{"compound": "potassium manganese tungsten oxide (KMnW2O8)", "space_group": "C2/m", "method": "r2SCAN+U", "conduction-band density-of-states effective mass [m0]": 21, "conduction-band effective DOS at 300 K [cm⁻³]": 2.5e+21, "energy difference from the first conduction band to the next with the same spin [eV]": 1.66, "hole effective mass [m0]": 7.0, "density-of-states mass m_d* for holes [m0]": 10, "effective density of states at the valence band edge at 300 K [cm⁻³]": 8.2e+20}
{"compound": "Ba1 O6 Sr2 Te1", "space_group": "P21/c", "method": "DFT-r2SCAN", "conduction-band density-of-states effective mass [m0]": 0.50, "conduction-band effective DOS at 300 K [cm⁻³]": 8.9e+18, "energy offset of the second conduction band from the first [eV]": 0.05, "hole effective mass [m0]": 3.9, "density-of-states mass m_d* for holes [m0]": 4.9, "effective density of states at the valence band edge at 300 K [cm⁻³]": 2.7e+20}
{"compound": "C8HN4O2Rb", "space_group": "P21/c", "method": "r2SCAN+rVV10", "conduction-band density-of-states effective mass [m0]": 4.4, "conduction-band effective DOS at 300 K [cm⁻³]": 2.3e+20, "energy offset of the second conduction band from the first [eV]": 0.00, "hole effective mass [m0]": 6.5, "density-of-states mass m_d* for holes [m0]": 5.1, "effective density of states at the valence band edge at 300 K [cm⁻³]": 2.9e+20}
{"compound": "rubidium iron chloride (RbFeCl3)", "space_group": "C2/c", "method": "r2SCAN+U", "conduction-band density-of-states effective mass [m0]": 15, "conduction-band effective DOS at 300 K [cm⁻³]": 1.5e+21, "energy difference from the first conduction band to the next with the same spin [eV]": 0.13, "density-of-states mass m_d* for holes [m0]": 18, "effective density of states at the valence band edge at 300 K [cm⁻³]": 1.9e+21, "separation of the two highest valence bands in the VBM spin channel [eV]": 0.41}
{"compound": "iron thorium fluoride (FeThF6)", "space_group": "I4/mmm", "method": "r2SCAN+U", "conduction-band density-of-states effective mass [m0]": 1.2, "conduction-band effective DOS at 300 K [cm⁻³]": 3.3e+19, "energy difference from the first conduction band to the next with the same spin [eV]": 0.01, "opposite-spin CB edge relative to the overall CB minimum [eV]": 0.12, "hole effective mass [m0]": 25, "density-of-states mass m_d* for holes [m0]": 15}
{"compound": "Al2 Cl2 Se1 Te1", "space_group": "Cm", "method": "r2SCAN+rVV10", "conduction-band density-of-states effective mass [m0]": 0.88, "conduction-band effective DOS at 300 K [cm⁻³]": 2.1e+19, "energy offset of the second conduction band from the first [eV]": 0.95, "hole effective mass [m0]": 0.61, "density-of-states mass m_d* for holes [m0]": 3.2, "effective density of states at the valence band edge at 300 K [cm⁻³]": 1.4e+20}
{"compound": "C21H13BF2N2S", "space_group": "P-1", "method": "r2SCAN+rVV10", "conduction-band density-of-states effective mass [m0]": 3.6, "conduction-band effective DOS at 300 K [cm⁻³]": 1.7e+20, "energy offset of the second conduction band from the first [eV]": 0.03, "hole effective mass [m0]": 11, "density-of-states mass m_d* for holes [m0]": 12, "effective density of states at the valence band edge at 300 K [cm⁻³]": 1e+21}
{"compound": "zinc manganese selenide (Zn3MnSe4)", "space_group": "P-43m", "method": "DFT-r2SCAN", "conduction-band density-of-states effective mass [m0]": 0.18, "conduction-band effective DOS at 300 K [cm⁻³]": 1.9e+18, "energy difference from the first conduction band to the next with the same spin [eV]": 0.47, "hole effective mass [m0]": 1.6, "density-of-states mass m_d* for holes [m0]": 4.3, "effective density of states at the valence band edge at 300 K [cm⁻³]": 2.2e+20}
{"compound": "BaGeAs2", "space_group": "I-42d", "method": "r2SCAN+rVV10", "conduction-band density-of-states effective mass [m0]": 0.87, "conduction-band effective DOS at 300 K [cm⁻³]": 2e+19, "energy offset of the second conduction band from the first [eV]": 0.61, "hole effective mass [m0]": 0.30, "density-of-states mass m_d* for holes [m0]": 0.33, "effective density of states at the valence band edge at 300 K [cm⁻³]": 4.8e+18}
{"compound": "NaZnRhF6", "space_group": "P-31c", "method": "DFT-r2SCAN", "conduction-band density-of-states effective mass [m0]": 32, "conduction-band effective DOS at 300 K [cm⁻³]": 4.6e+21, "energy offset of the second conduction band from the first [eV]": 0.00, "hole effective mass [m0]": 34, "density-of-states mass m_d* for holes [m0]": 38, "effective density of states at the valence band edge at 300 K [cm⁻³]": 5.9e+21}
{"compound": "Ba2LuUO6", "space_group": "Fm-3m", "method": "r2SCAN+U", "conduction-band density-of-states effective mass [m0]": 13, "conduction-band effective DOS at 300 K [cm⁻³]": 1.2e+21, "energy difference from the first conduction band to the next with the same spin [eV]": 0.00, "density-of-states mass m_d* for holes [m0]": 35, "effective density of states at the valence band edge at 300 K [cm⁻³]": 5.2e+21, "separation of the two highest valence bands in the VBM spin channel [eV]": 1.09}
{"compound": "CuSiF6·4H2O", "space_group": "P21/c", "method": "r2SCAN+rVV10", "conduction-band density-of-states effective mass [m0]": 26, "conduction-band effective DOS at 300 K [cm⁻³]": 3.4e+21, "energy difference from the first conduction band to the next with the same spin [eV]": 0.00, "opposite-spin CB edge relative to the overall CB minimum [eV]": 3.24, "density-of-states mass m_d* for holes [m0]": 23, "effective density of states at the valence band edge at 300 K [cm⁻³]": 2.7e+21}
{"compound": "strontium gold phosphide (SrAu2P4)", "space_group": "Fddd", "method": "DFT-r2SCAN", "conduction-band density-of-states effective mass [m0]": 0.63, "conduction-band effective DOS at 300 K [cm⁻³]": 1.3e+19, "energy offset of the second conduction band from the first [eV]": 0.68, "hole effective mass [m0]": 0.29, "density-of-states mass m_d* for holes [m0]": 1.7, "effective density of states at the valence band edge at 300 K [cm⁻³]": 5.4e+19}
{"compound": "mercury cadmium fluoride (Hg2CdF6)", "space_group": "P42/mnm", "method": "DFT-r2SCAN", "conduction-band density-of-states effective mass [m0]": 0.40, "conduction-band effective DOS at 300 K [cm⁻³]": 6.4e+18, "energy offset of the second conduction band from the first [eV]": 1.51, "hole effective mass [m0]": 2.4, "density-of-states mass m_d* for holes [m0]": 2.3, "effective density of states at the valence band edge at 300 K [cm⁻³]": 8.9e+19}
{"compound": "RbCdMnBr5", "space_group": "C2/c", "method": "r2SCAN+U+rVV10", "conduction-band density-of-states effective mass [m0]": 0.49, "conduction-band effective DOS at 300 K [cm⁻³]": 8.7e+18, "energy difference from the first conduction band to the next with the same spin [eV]": 0.47, "hole effective mass [m0]": 5.1, "density-of-states mass m_d* for holes [m0]": 4.9, "effective density of states at the valence band edge at 300 K [cm⁻³]": 2.7e+20}
{"compound": "C11H13FN2O5", "space_group": "P-1", "method": "r2SCAN+rVV10", "conduction-band density-of-states effective mass [m0]": 8.7, "conduction-band effective DOS at 300 K [cm⁻³]": 6.5e+20, "energy offset of the second conduction band from the first [eV]": 0.32, "hole effective mass [m0]": 13, "density-of-states mass m_d* for holes [m0]": 8.1, "effective density of states at the valence band edge at 300 K [cm⁻³]": 5.8e+20}
{"compound": "Ag2 Cd1 Ge1 S4", "space_group": "I-42m", "method": "DFT-r2SCAN", "conduction-band density-of-states effective mass [m0]": 0.17, "conduction-band effective DOS at 300 K [cm⁻³]": 1.7e+18, "energy offset of the second conduction band from the first [eV]": 2.02, "hole effective mass [m0]": 1.0, "density-of-states mass m_d* for holes [m0]": 2.1, "effective density of states at the valence band edge at 300 K [cm⁻³]": 7.4e+19}
{"compound": "B1 O4 Sr1 Y1", "space_group": "Pnma", "method": "DFT-r2SCAN", "conduction-band density-of-states effective mass [m0]": 0.57, "conduction-band effective DOS at 300 K [cm⁻³]": 1.1e+19, "energy offset of the second conduction band from the first [eV]": 0.22, "hole effective mass [m0]": 4.0, "density-of-states mass m_d* for holes [m0]": 6.8, "effective density of states at the valence band edge at 300 K [cm⁻³]": 4.4e+20}
{"compound": "lanthanum copper oxide (La8Cu7O19)", "space_group": "C2/c", "method": "DFT-r2SCAN", "conduction-band density-of-states effective mass [m0]": 4.1, "conduction-band effective DOS at 300 K [cm⁻³]": 2.1e+20, "energy difference from the first conduction band to the next with the same spin [eV]": 0.00, "hole effective mass [m0]": 3.7, "density-of-states mass m_d* for holes [m0]": 4.2, "effective density of states at the valence band edge at 300 K [cm⁻³]": 2.1e+20}
{"compound": "C6H4S4", "space_group": "P21/c", "method": "r2SCAN+rVV10", "conduction-band density-of-states effective mass [m0]": 2.7, "conduction-band effective DOS at 300 K [cm⁻³]": 1.1e+20, "energy offset of the second conduction band from the first [eV]": 0.03, "hole effective mass [m0]": 2.4, "density-of-states mass m_d* for holes [m0]": 2.3, "effective density of states at the valence band edge at 300 K [cm⁻³]": 9e+19}
{"compound": "rubidium bismuth scandium selenide (Rb3BiSc2Se6)", "space_group": "C2/m", "method": "r2SCAN+rVV10", "conduction-band density-of-states effective mass [m0]": 2.0, "conduction-band effective DOS at 300 K [cm⁻³]": 7.3e+19, "energy offset of the second conduction band from the first [eV]": 0.04, "hole effective mass [m0]": 1.2, "density-of-states mass m_d* for holes [m0]": 4.7, "effective density of states at the valence band edge at 300 K [cm⁻³]": 2.5e+20}
{"compound": "Ge1 P1 Rb3 Se7", "space_group": "P-1", "method": "r2SCAN+rVV10", "conduction-band density-of-states effective mass [m0]": 2.4, "conduction-band effective DOS at 300 K [cm⁻³]": 9.4e+19, "energy offset of the second conduction band from the first [eV]": 0.16, "hole effective mass [m0]": 7.3, "density-of-states mass m_d* for holes [m0]": 6.9, "effective density of states at the valence band edge at 300 K [cm⁻³]": 4.6e+20}
{"compound": "KGd(BH4)4", "space_group": "P21/c", "method": "DFT-r2SCAN", "conduction-band density-of-states effective mass [m0]": 30, "conduction-band effective DOS at 300 K [cm⁻³]": 4.2e+21, "energy difference from the first conduction band to the next with the same spin [eV]": 0.00, "opposite-spin CB edge relative to the overall CB minimum [eV]": 0.77, "hole effective mass [m0]": 1.8, "density-of-states mass m_d* for holes [m0]": 1.2}
{"compound": "Br2 Cl4 Cs2 U1", "space_group": "I4/mmm", "method": "r2SCAN+U", "conduction-band density-of-states effective mass [m0]": 20, "conduction-band effective DOS at 300 K [cm⁻³]": 2.3e+21, "energy difference from the first conduction band to the next with the same spin [eV]": 0.42, "opposite-spin CB edge relative to the overall CB minimum [eV]": 0.96, "hole effective mass [m0]": 40, "density-of-states mass m_d* for holes [m0]": 18}
{"compound": "potassium cadmium zirconium selenide (K2CdZrSe4)", "space_group": "P2/m", "method": "r2SCAN+rVV10", "conduction-band density-of-states effective mass [m0]": 1.3, "conduction-band effective DOS at 300 K [cm⁻³]": 3.7e+19, "energy offset of the second conduction band from the first [eV]": 0.74, "hole effective mass [m0]": 0.57, "density-of-states mass m_d* for holes [m0]": 0.94, "effective density of states at the valence band edge at 300 K [cm⁻³]": 2.3e+19}
{"compound": "lithium yttrium telluride (Li3YTe3)", "space_group": "R-3", "method": "r2SCAN+rVV10", "conduction-band density-of-states effective mass [m0]": 3.2, "conduction-band effective DOS at 300 K [cm⁻³]": 1.4e+20, "energy offset of the second conduction band from the first [eV]": 0.04, "hole effective mass [m0]": 0.52, "density-of-states mass m_d* for holes [m0]": 0.70, "effective density of states at the valence band edge at 300 K [cm⁻³]": 1.5e+19}
{"compound": "thallium barium molybdenum oxide (Tl2BaMo2O8)", "space_group": "R-3m", "method": "DFT-r2SCAN", "conduction-band density-of-states effective mass [m0]": 7.6, "conduction-band effective DOS at 300 K [cm⁻³]": 5.3e+20, "energy offset of the second conduction band from the first [eV]": 0.00, "hole effective mass [m0]": 1.3, "density-of-states mass m_d* for holes [m0]": 2.6, "effective density of states at the valence band edge at 300 K [cm⁻³]": 1e+20}
{"compound": "germanium(oP32)", "measured": "Ge (Fd-3m): hole mass = 0.28 m_e (298 K)", "method": "DFT-r2SCAN", "conduction-band density-of-states effective mass [m0]": 0.22, "conduction-band effective DOS at 300 K [cm⁻³]": 2.7e+18, "energy offset of the second conduction band from the first [eV]": 0.66, "hole effective mass [m0]": 0.31, "density-of-states mass m_d* for holes [m0]": 0.75, "effective density of states at the valence band edge at 300 K [cm⁻³]": 1.6e+19}
{"compound": "rubidium neodymium mercury telluride (RbNdHgTe3)", "space_group": "Cmcm", "method": "r2SCAN+rVV10", "conduction-band density-of-states effective mass [m0]": 0.26, "conduction-band effective DOS at 300 K [cm⁻³]": 3.3e+18, "energy offset of the second conduction band from the first [eV]": 0.54, "hole effective mass [m0]": 0.44, "density-of-states mass m_d* for holes [m0]": 0.66, "effective density of states at the valence band edge at 300 K [cm⁻³]": 1.3e+19}
{"compound": "B1 Ca2 H1 N2", "space_group": "Pnma", "method": "DFT-r2SCAN", "conduction-band density-of-states effective mass [m0]": 2.3, "conduction-band effective DOS at 300 K [cm⁻³]": 8.9e+19, "energy offset of the second conduction band from the first [eV]": 0.00, "hole effective mass [m0]": 1.5, "density-of-states mass m_d* for holes [m0]": 1.4, "effective density of states at the valence band edge at 300 K [cm⁻³]": 3.9e+19}
{"compound": "H4 N1 O2 Sb1", "space_group": "P21/c", "method": "r2SCAN+rVV10", "conduction-band density-of-states effective mass [m0]": 1.4, "conduction-band effective DOS at 300 K [cm⁻³]": 4.1e+19, "energy offset of the second conduction band from the first [eV]": 0.00, "hole effective mass [m0]": 2.0, "density-of-states mass m_d* for holes [m0]": 3.1, "effective density of states at the valence band edge at 300 K [cm⁻³]": 1.3e+20}
{"compound": "Ba2Cu2PuSe5", "space_group": "C2/m", "method": "r2SCAN+rVV10", "conduction-band density-of-states effective mass [m0]": 14, "conduction-band effective DOS at 300 K [cm⁻³]": 1.3e+21, "energy difference from the first conduction band to the next with the same spin [eV]": 0.00, "hole effective mass [m0]": 1.1, "density-of-states mass m_d* for holes [m0]": 1.5, "effective density of states at the valence band edge at 300 K [cm⁻³]": 4.7e+19}